DFT results

tetragonal Zn4S2TeSe (P-4m2, no. 115), superlattice with 1/1 periodicity by LAK -> electron effective mass 0.21 m_e
orthorhombic ZnCdSeS (Pmm2, no. 25), superlattice with 1/1 periodicity by GGA-PBE -> electron effective mass 0.10 m_e
monoclinic SiGeN2O (Cm, no. 8), superlattice with 1/1 periodicity by r2SCAN meta-GGA -> electron effective mass 0.45 m_e
monoclinic Zn6SSe5 (Cm, no. 8) by GLLB-SC -> electron effective mass 0.13 m_e
tetragonal BiNaTe2 (I41/amd, no. 141) by GGA-PBEsol -> electron effective mass 0.06 m_e
tetragonal InYAg2Te4 (I-4, no. 82), superlattice with 1/1 periodicity by GGA-PBE (remark: doubtful) -> electron effective mass 0.54 m_e
monoclinic SnGe3TeSe2S (Pm, no. 6), superlattice with 1/1 periodicity by rev-vdW-DF2 -> electron effective mass 0.24 m_e
MgZnSe2 (Pmc21), 1 + 1 superlattice by GGA-PBEsol -> electron effective mass 0.14 m_e
In3GaTe2S2 (P3m1) by r2SCAN+D3(BJ) -> electron effective mass 0.21 m_e
tetragonal ZnMgTe2 (P-4m2, no. 115) by GGA-PBE -> electron effective mass 0.14 m_e
orthorhombic SnCsClIBr (Pmmm, no. 47), superlattice with 1/1 periodicity by AM05 -> electron effective mass 0.76 m_e
tetragonal Al2KCsF8 (P-4m2, no. 115), superlattice with 2/2 periodicity by rSCAN -> electron effective mass 0.55 m_e
orthorhombic SrBaO4 (Amm2, no. 38), superlattice with 1/1 periodicity by GGA-PBEsol -> electron effective mass 1.02 m_e
wurtzite cadmium telluride by DFT-LDA -> electron effective mass 0.04 m_e [measured: CdTe (zincblende, F-43m): electron mass 0.1 m_e (300 K)]
trigonal WMoSSe3 (P3m1, no. 156), superlattice with 2/2 periodicity by DFT-LDA -> electron effective mass 0.51 m_e
tetragonal SnGeSi4 (I-4m2, no. 119), superlattice with 1/1 periodicity by rSCAN -> electron effective mass 0.28 m_e